monoclinic Ir<sub>3</sub>PtGe<sub>4</sub> (Pm) by DFT-r2SCAN → mean interband ε″ (800–2500 nm) 11
hexagonal Ni<sub>2</sub>TaGa (P6<sub>3</sub>/mmc) by DFT-r2SCAN → mean interband ε″ (800–2500 nm) 21
CaIrGa4 (Pmma) by DFT-r2SCAN → mean interband ε″ (800–2500 nm) 17
orthorhombic YZrIr (Pnma) by DFT-r2SCAN → mean interband ε″ (800–2500 nm) 30
tetragonal WPt<sub>8</sub> (I4/mmm) by DFT-r2SCAN → mean interband ε″ (800–2500 nm) 63
tetragonal MnRhPt<sub>2</sub> (P4/mmm) by DFT-r2SCAN → mean interband ε″ (800–2500 nm) 62
rhombohedral Zr<sub>2</sub>InS (R3m) by DFT-r2SCAN → mean interband ε″ (800–2500 nm) 30
tetragonal Ba<sub>2</sub>CuAu<sub>3</sub>Bi<sub>4</sub> (P-4m2) by r2SCAN+rVV10 → mean interband ε″ (800–2500 nm) 19
hexagonal SRO (SrRuO<sub>3</sub>) (P6<sub>3</sub>/mmc) by DFT-r2SCAN → mean interband ε″ (800–2500 nm) 9.5
monoclinic Ta<sub>2</sub>RuPd<sub>6</sub> (C2/m) by DFT-r2SCAN → mean interband ε″ (800–2500 nm) 47
orthorhombic CaMnN<sub>3</sub> (Cmcm) by DFT-r2SCAN → mean interband ε″ (800–2500 nm) 18
trigonal Mg<sub>3</sub>Cu<sub>2</sub> (P-3m1) by DFT-r2SCAN → mean interband ε″ (800–2500 nm) 21